First-principles data

amorphous 2:2:1 indium-gallium-zinc oxide, In atom (bonded to 6 O; 3.88 Å from the defect) at interstitial H (charge +1; as a hydroxyl; nearest metals In at 2.3 Å, Ga at 2.6 Å, In at 2.6 Å, In at 2.7 Å and Ga at 2.9 Å) by HSE06 on r²SCAN geometries (remark: such values missed their lab check, which had only other elements; a learned potential made the glass) → quadrupole coupling C_Q of ¹¹⁵In -158 MHz